Computed values

hexagonal La2O3 (P-3m1, #164), N_{O}-N_{O} associate, charge +3, at a 4-fold site of O, C2h symmetry, local vibrational mode: the only one, mainly a stretch of N-N
functional: PBEsol at r²SCAN's lattice
remark: its lab check passed, but had no case like this
harm. freq.: 1840 cm^-1

bixbyite Y2O3, Al_{Y} center, charge +2, C2 symmetry, local vibrational mode: the highest of 2, mainly a stretch of O-Al
functional: HSE06 at r²SCAN's lattice
remark: its lab check passed, but had no case like this; may lie within the host's longitudinal optical band
harm. freq.: 647 cm^-1